Simulation summary

We ran PBE0@PBE on In3Ga2Al3P8 [Cm] (-0.75% biaxial strain in the (001) plane) and found that its theoretical smallest valence-to-conduction band gap at the same k-point is 2.798 eV.

We ran SevenNet-l3i5 (machine-learned potential) on Al9PdCoEu [P-6m2] and found that its incompressibility is 84 GPa.

When ordered Mg0.25Hg0.75S0.5Te0.5 [P3m1] is calculated with PBE (remark: without LO-TO splitting), the ω_max(Γ) is 325 1/cm.

When Sb2RuFeO6 [C2/m] (at p = 5 GPa) is calculated with PBE, the a is 5.805 Å, the lattice constant b is 5.318 Å, the lattice parameter c is 7.969 Å, the theoretical density is 6.702 g/cm³, the nearest-neighbor distance averaged over all atoms is 1.986 Å and the shortest Fe–neighbor distance in the first coordination shell is 1.968 Å.

We ran RPBE on SrCaTi2O6 [Fm-3m] and found that its V/N is 12.3 Å³ per atom.

When wurtzite LiBr (uniaxially strained by -4.5% along [1-100]) is calculated with B3PW91, the theoretical smallest valence-to-conduction band gap at the same k-point is 6.580 eV. Measurements on unstrained LiBr (NaCl structure, Fm-3m) find a band gap of 7.95 eV.

We ran PBE+D3(BJ) on ZrS2 [P42/nmc] and found that its theoretical density is 4.272 g/cm³, its nearest-neighbor distance averaged over all atoms is 2.539 Å, its a is 4.374 Å, its lattice parameter c is 6.311 Å and its min. NN distance for Zr is 2.539 Å. As measured, ZrS2 (hexagonal, P-3m1) has a density of 3.87 g/cm³.

We ran PBEsol on Ge2SiN4 [I-42d] (-3.6% (001) biaxial strain, out-of-plane dimension fixed) (remark: doubtful) and found that its shortest Ge–neighbor distance in the first coordination shell is 1.823 Å and its maximum first-shell Ge–neighbour separation r_max is 1.825 Å.